(001) InCdBr₃ surface (Pnma, no. 62), 15.1 Å thin film / HISS / E_vac − E_CBM: 3.47 eV
(100) Ag₅Se₂S surface (Imm2, no. 44), 8.8 Å thin film / PET-OMAD-S (machine-learned potential) (remark: doubtful: the cells may differ in a second way, such as a distortion that only some of them made, so their differences needn't come from the stated change) / E_surf: 0.22 J m⁻²
WSTe, neutral S monovacancy (VS) in a sheet, 36 atoms per supercell / MS0 / E_vac − E_CBM: 4.03 eV
Cs2RhBr5 (P4/mmm) / BEEF-vdW / calculated bandgap: 0.00 eV
Ti₃Si₂ (P4/mbm, no. 127), neutral O interstitial (Oᵢ), 30 atoms per supercell / hybrid DFT (HSE06) / density of states N(E) averaged over approximately EF ± 0.4 eV: 0.438 states/eV per atom
TaSn₂S₄Se₂ (P3̄m1, no. 164), neutral Sn self-interstitial (Snᵢ), 36-atom supercell, elemental reference states / HSE06+D3(BJ) (remark: doubtful: it includes the strain energy of another functional's geometry) / E_form: 0.06 eV
Ta₂W₂Mo (R3̄m, no. 166) / DFT (r2SCAN) / density of states N(E) averaged over approximately EF ± 0.4 eV: 0.553 states/eV per atom
gamma-Nb₄N₃, substitutional Cd impurity at the Nb site (CdNb) (5-fold site), 1 of 20 replaced / hybrid DFT (HSE06) / density of states N(E) averaged over approximately EF ± 0.4 eV: 0.309 states/eV per atom
(111) Rb₂RuI₆ surface (Fm3̄m, no. 225), 6.4 Å thin film / PBEsol+SOC (remark: doubtful: it includes the strain energy of another functional's geometry) / E_surf: 0.07 J m⁻²
Ca₃LaNi₈ (R3m, no. 160), neutral Ni monovacancy (VNi) (site 2 of 4), 36-atom supercell, elemental reference states / optPBE-vdW (remark: doubtful: it includes the strain energy of another functional's geometry) / E_form: 1.49 eV
Ta5Al3 (Fmmm), neutral B interstitial, 32-atom cell / v2-sregTM / density of states N(E) averaged over approximately EF ± 0.4 eV: 0.492 states/eV per atom
ordered Mg₀.₁₂₅Hg₀.₂₅Zn₀.₆₂₅S (P3m1, no. 156), substitutional Sb impurity at the Zn site (SbZn) (site 4 of 5), 1 of 15 replaced / hybrid DFT (HSE06) / calculated widest band gap in the vicinity of the Fermi level: 0.884 eV / calculated energy of the lowest unoccupied state relative to the highest occupied state: 0.783 eV / net spin magnetisation per cell: 1 μ_B / maximum spin magnetic moment on a single atom: 0.345 μ_B